DFT results

HfTi₂ in P6/mmm, no. 191, (101̄2)-oriented surface; r2SCAN; surface energy per unit area 2.12 J/m2
α-Cu3V2O8 in P-1, (011) surface; r2SCAN+U; surface energy per unit area 0.72 J/m2
Fe₈Co₂Si in C2/m, no. 12, (601)-oriented surface; r2SCAN; surface energy per unit area 2.44 J/m2
C15 Laves phase TaV₂, (210)-oriented surface; LDA; surface energy per unit area 3.20 J/m2